Simulation summary

When CaMgPt₃O₈ in R3m, No. 160 is calculated with DFT-PBEsol, the electron band mass is 1.15 mₑ.

We ran DFT-PBE on ordered Ta₁.₅Nb₀.₅O₅ in Pm, No. 6 (strained +4.5% in shear between [100] and [001]) (remark: doubtful: the differences between the cells may be largely numerical noise or rounding) and found that its electron band mass is 0.65 mₑ.

We ran GLLB-SC on ordered SnS₁.₂₅Se₀.₇₅ in R3m, No. 160 (biaxially strained by +1.6% in the (0001) plane) and found that its electron band mass is 0.38 mₑ.

When Ta₃VO₁₀ in Pm, No. 6 (10 GPa) is calculated with optB88-vdW+U (remark: doubtful), the electron band mass is 1.61 mₑ.